Calculations on one Ir atom on free-standing graphene with a six-atom hole (one ring) (where it lands) with r²SCAN+rVV10 (remark: the spin state depends on the k-mesh) yield a local magnetic moment on the Ir atom from Hirshfeld partitioning of 0.41 μB and a total magnetic moment of 1 μB.
Calculations on one Ir atom on free-standing monolayer 1T-HfSe2 with two Se vacancies, one in each face and as close as they can be (at the transition state for passing through) with r²SCAN+rVV10 (remark: the spin state depends on the k-mesh) yield a local magnetic moment on the Ir atom from Hirshfeld partitioning of 0.00 μB and a total magnetic moment of 1 μB.